First-principles data

Q: What does PBEsol ΔSCF on r2SCAN+rVV10 geometries give for a surface O atom (bonded to Si, and to V of the adsorbate; 0.3 Å below the adsorbate-free surface's top heavy atom) beside the adsorbed product of the step O-VCl3* + H2O → O-VCl2(OH)* + HCl (earlier: VCl4 binds at O-H and loses Cl as HCl) on α-cristobalite SiO2(101) with 4.9 single silanols per nm² (coverage 0.61 per nm²) (remark: its lab check passed, but had no case like this; the product may have lower forms)?
A: The O 1s BE (vs. E_vac of the adsorbate-free surface, one-point calibration to experiment) is 537.38 eV and the ΔE_B(O 1s) relative to the substrate line is -0.56 eV.

Q: What does PBEsol ΔSCF on r2SCAN+rVV10 geometries give for a surface O atom (bonded to Hf, and to Si of the adsorbate; accepting an H bond from O; 0.3 Å below the adsorbate-free surface's top heavy atom) beside the adsorbed product of the step O-H* + SiH3(NiPr2) → O-SiH3* + HNiPr2 on hydroxylated m-HfO2(-111) surface with terminal OH, bridging OH and H2O coverages of 2.3, 2.3 and 2.3 nm⁻² (coverage = 0.76/nm2) (remark: its lab check passed, but had no case like this; the product may have lower forms)?
A: The O 1s BE (vs. E_vac of the adsorbate-free surface, one-point calibration to experiment) is 535.72 eV and the ΔE_B(O 1s) relative to the substrate line is 0.83 eV.